Computed values

When GaBi₃ (space group No. 221) is calculated with PBEsol, the density of states within about 0.4 eV of the Fermi energy is 0.523 states/eV per atom.
When Hg substituting for Al in ZrAgAl (space group P63/mmc) (1 in 12) is calculated with LDA, the density of states within about 0.4 eV of the Fermi energy is 0.728 states/eV per atom.
When YMn₂Al₅ (space group No. 139) is calculated with r2SCAN, the density of states within about 0.4 eV of the Fermi energy is 0.406 states/eV per atom, the DOS spin polarization near EF is -27.72 % and the highest spin moment of any atom is 3.367 μ_B.
When a neutral Sb vacancy (4-fold site) in Sr2Pd4SnSb3 (space group P-4m2) (30-atom cell) is calculated with HSE06, the density of states within about 0.4 eV of the Fermi energy is 0.413 states/eV per atom.
We ran r2SCAN on Fe₂CoPt₃ (space group No. 65) and found that its density of states within about 0.4 eV of the Fermi energy is 0.636 states/eV per atom, its DOS spin polarization near EF is -53.43 % and its highest spin moment of any atom is 3.366 μ_B.
When a Zr atom occupying an In lattice site in Ni3Sn-type Ti₃In (16.7% Zr) is calculated with vdW-DF-cx, the density of states within about 0.4 eV of the Fermi energy is 1.245 states/eV per atom.
When a neutral Al interstitial in Sr₃NiAl₃Ge₂ (space group No. 157) (27-atom cell) is calculated with HSE06, the density of states within about 0.4 eV of the Fermi energy is 0.195 states/eV per atom.
When ScHf₂Al₃ (space group No. 74) is calculated with r2SCAN, the density of states within about 0.4 eV of the Fermi energy is 0.695 states/eV per atom.
We ran PBEsol on ScFe₂Al₄ (space group No. 139) and found that its density of states within about 0.4 eV of the Fermi energy is 0.616 states/eV per atom, its DOS spin polarization near EF is -4.97 % and its highest spin moment of any atom is 1.575 μ_B.
We ran SG4 on a neutral vacant Zn site in MoPd₆Zn (space group No. 123) (32-atom cell) and found that its density of states within about 0.4 eV of the Fermi energy is 0.734 states/eV per atom.
We ran r2SCAN on a neutral Cu vacancy in YPd8Cu4 (space group C2/m) (26-atom cell) and found that its density of states within about 0.4 eV of the Fermi energy is 0.818 states/eV per atom.
When PtNi₃Si₂ (space group No. 99) is calculated with r2SCAN, the density of states within about 0.4 eV of the Fermi energy is 0.230 states/eV per atom.
We ran r2SCAN+rVV10 on a Pb atom occupying a Ga lattice site in AuGa (space group No. 62) (1 in 16) and found that its density of states within about 0.4 eV of the Fermi energy is 0.271 states/eV per atom.
We ran HISS on PdBiSe (space group P3m1) and found that its density of states within about 0.4 eV of the Fermi energy is 0.335 states/eV per atom.
When Zn substituting for Ge in La3Pt3Ge (space group P-1) (1 in 4) is calculated with PBEsol, the density of states within about 0.4 eV of the Fermi energy is 0.727 states/eV per atom.
We ran TM on a Mo atom occupying a W lattice site (site 2 of 2) in W₂Ru₃Co₃ (space group No. 187) (1 in 6) and found that its density of states within about 0.4 eV of the Fermi energy is 0.887 states/eV per atom.
When an I atom occupying a Se lattice site (site 4 of 7) in ordered HfSe₁.₇₅Te₀.₂₅ (space group No. 156) (1 in 21) is calculated with r2SCAN+D3(BJ), the density of states within about 0.4 eV of the Fermi energy is 0.232 states/eV per atom.
When a neutral vacant vanadium site in Ta₄VN₅ (space group No. 187) (40-atom cell) is calculated with r2SCAN+D3(BJ), the density of states within about 0.4 eV of the Fermi energy is 0.234 states/eV per atom, the DOS spin polarization near EF is 34.45 %, the cell spin magnetic moment is 1.708 μ_B and the highest spin moment of any atom is 0.598 μ_B.
When a neutral vacant Ti site in ordered Zr₀.₅Ti₁.₅C (space group No. 164) (36-atom cell) is calculated with HSE06 (remark: doubtful: the average over energy may be far from the value at the Fermi level itself, and can even change the other way), the density of states within about 0.4 eV of the Fermi energy is 0.494 states/eV per atom.
When a neutral vacant Cu site in AuCu (space group No. 51) (32-atom cell) is calculated with HSE06, the density of states within about 0.4 eV of the Fermi energy is 0.214 states/eV per atom.
We ran vdW-DF-cx on Sn₃Si₄ (space group No. 12) and found that its density of states within about 0.4 eV of the Fermi energy is 0.056 states/eV per atom.
We ran r2SCAN on Sc6Pt4AlGa (space group C2/m) and found that its density of states within about 0.4 eV of the Fermi energy is 0.549 states/eV per atom and its ΔE_mix vs. Immm Sc₃Pt₂Al and Immm Sc₃Pt₂Ga is 0.920 meV/atom.
We ran PBEsol+U on a neutral Po-on-Cu antisite in Ra₂CuPoO₆ (space group No. 225) (40-atom cell) and found that its density of states within about 0.4 eV of the Fermi energy is 0.170 states/eV per atom.
When neutral H in an interstitial position in In₅Al (space group No. 65) (36-atom cell) is calculated with PBEsol, the density of states within about 0.4 eV of the Fermi energy is 0.452 states/eV per atom.
When YAu₂Ga₂ (space group No. 139) is calculated with r2SCAN+D3(BJ)+SOC, the density of states within about 0.4 eV of the Fermi energy is 0.435 states/eV per atom.
We ran HSE06 on Y₅S₆ (space group No. 12) and found that its density of states within about 0.4 eV of the Fermi energy is 0.313 states/eV per atom.
We ran HSE06 on an In atom occupying a Mg lattice site in Mg₂Sc₃Hf (space group No. 123) (1 in 8) and found that its density of states within about 0.4 eV of the Fermi energy is 0.681 states/eV per atom.
We ran PBEsol on a neutral Se vacancy (site 2 of 2) in Bi3AsSe2 (space group C2/c) (36-atom cell) and found that its density of states within about 0.4 eV of the Fermi energy is 0.409 states/eV per atom.
When a Cr atom occupying a W lattice site in Rh₂WO₆ (space group No. 136) (1 in 4) is calculated with HSEsol, the density of states within about 0.4 eV of the Fermi energy is 0.034 states/eV per atom, the cell spin magnetic moment is 0.000 μ_B and the highest spin moment of any atom is 2.045 μ_B.
We ran optB88-vdW on a neutral vacant Zr site (site 3 of 3) in Zr₂S₃ (space group No. 12) (30-atom cell) and found that its density of states within about 0.4 eV of the Fermi energy is 0.346 states/eV per atom.
When a neutral vacant Hf site in HfGa₂ (space group No. 65) (36-atom cell) is calculated with SCAN+rVV10, the density of states within about 0.4 eV of the Fermi energy is 0.348 states/eV per atom.
When a Br atom occupying a Se lattice site in Y₆P₃TeSe₂ (space group No. 2) (1 in 6) is calculated with PBEsol, the density of states within about 0.4 eV of the Fermi energy is 0.336 states/eV per atom.